Within DFT (r2SCAN), an O atom (bonded to 1 In and 2 Ga at 1.85 to 2.09 Å) in low-density a-InGaZnO4 (ρ = 5.24 g/cm³) (defect-free quenched configuration #5) (remark: such values missed their lab check; a learned potential made the glass) is found to have a quadrupole coupling C_Q of ¹⁷O of 5.44 MHz and a field-gradient asymmetry η of 0.29.